DFT results

tetragonal Mg$_{2}$RhAu (P4/mmm) by PBEsol => density of states within about 0.4 eV of the Fermi level 0.288 states/eV per atom